Simulation summary

When LaZnPO in #129 is calculated with HSE06, the net magnetization is 0.00 μB per atom.
We ran r2SCAN+rVV10 on Ba(C6H4O2N)(NO3) in #2 and found that its net magnetization is 0.00 μB per atom.
We ran r2SCAN+rVV10 on Sb2TeSe2 in C2/m and found that its net magnetization is 0.00 μB per atom.
We ran revTPSS on Co3Si in #194 and found that its net magnetization is 0.00 μB per atom.
We ran r2SCAN+rVV10 on Bi3Te4 in #166 and found that its net magnetization is 0.00 μB per atom.
We ran HSE06 on LiSr2Nb3O10 in #119 and found that its net magnetization is 0.00 μB per atom.
We ran r2SCAN on Ca(SH)2 in Pnnm and found that its net magnetization is 0.00 μB per atom.
When HfNbSn in #139 is calculated with r2SCAN, the net magnetization is 0.00 μB per atom.
When LaIr2Ge2 in #129 is calculated with r2SCAN, the net magnetization is 0.00 μB per atom.
We ran r2SCAN on Mn5Fe5Si6 in Amm2 and found that its net magnetization is 1.52 μB per atom.
We ran r2SCAN+rVV10 on Ca2CuZn2P3 in P63/mmc and found that its net magnetization is 0.00 μB per atom.
When La6FeTl2 in #12 is calculated with r2SCAN, the net magnetization is 0.00 μB per atom.